a peroxide defect (q = +2) formed by hole self-trapping in amorphous In-Ga oxide with In:Ga = 1:2 (on atoms within a few Å of an O site at the top of the valence band, originally bonded to Ga at 1.84 Å, Ga at 1.87 Å, Ga at 1.89 Å) was studied in DFT-r2SCAN (remark: a learned potential made the glass; not checked against measurements, and a related check on crystals missed; one site in one model), where its (2+/0) level's depth below the conduction band minimum equals 1.81 eV and its (2+/0) level relative to the valence band maximum equals 0.17 eV. Within DFT-HSE06, (O$_2$)_i in amorphous In–Ga–Zn–O (In:Ga:Zn = 10:1:1) (at a site beside a void where it rests at charge 0 as a triplet O2 molecule, with O bonded to no metal, and O bonded to In at 2.43 Å) (remark: a learned potential made the glass; not checked against measurements, and a related check on crystals missed; one site in one model) is found to have a (0/2-) level's depth below the conduction band minimum of 0.36 eV, a (0/-) level's depth below the conduction band minimum of 0.52 eV and a (-/2-) level's depth below the conduction band minimum of 0.20 eV.